Simulation summary

Within r2SCAN, Hf3Zr13W2P18 in P1 (middle pair) is found to have a shortest distance between the two W atoms of 4.127 Å.

Within r2SCAN, Sc6WSi7 in C2/c (far pair) is found to have a shortest distance between the two W atoms of 4.954 Å.

Within r2SCAN, Sc7WSi16 in Cc (far pair) is found to have a shortest distance between the two W atoms of 7.523 Å.

Co8Al7W in Fd-3m (far pair) was studied in r2SCAN, where its shortest distance between the two W atoms equals 4.952 Å.